GaVO4 (gallium orthovanadate) (space group I-4), (112) surface, terminated by O over GaV, from the bulk band edges by DFT-HSE06 => IP 9.93 eV